r2SCAN predicts that the (101̄) surface plane of Ag₁₅Cd₈ZnAlGe₇Se₃₂ (P1) has a surface energy of 0.3 J/m².
r2SCAN gives the (010) surface plane of CaSn (Cmcm) an adsorption energy of whole NH3 in r2SCAN of -0.78 eV.
an optimally tuned hybrid with spin-orbit coupling predicts that MgIn2Se4 (Imma) has a calculated band gap of 1.2 eV.
HSE06 predicts that Si₃₉C₄₁ (Cm) has an energy above competing phases of 40 meV/atom.
r2SCAN gives MgRuSi (Pnma) a magnetic moment of 0.0 μB per atom.
r2SCAN predicts that Al₂CS (Pna2₁) has a volume of 15 Å³ per atom.
r2SCAN predicts that Nb₂Ni₈InBi₂ (I4/mmm) has a magnetic moment of 0.0 μB per atom.
r2SCAN+rVV10 gives KCuHfTe2S (Cmcm) a formation energy of -1.1 eV per atom.
r2SCAN gives the (001) surface plane of Fe₂Al₂N (P4̄m2) a surface energy of 1.3 J/m².
r2SCAN predicts that CsNb₃₀C₁₅O₆ (Cm) has an elongation of the equilibrium shape of 1, a flatness of the equilibrium shape of 7.77, a share of the equilibrium shape on its main form of face of 81 %, a mean surface energy of the equilibrium shape of 0.70 J/m², a formation energy of a 5 nm particle of -0.835 eV per atom and a sphericity of the equilibrium shape of 0.49.
r2SCAN+U gives the (100) surface of Fe12Sb2O21 (P2/c) an ionization energy of 5.6 eV.
r2SCAN+rVV10 predicts that Ni3Al2Se6 (P-3m1) has a formation energy of -0.6 eV per atom.